Calculated properties

Compound; Space group; Method; Magnetic moment [μB/atom]
RhPd8; I4/mmm; r2SCAN; 0.52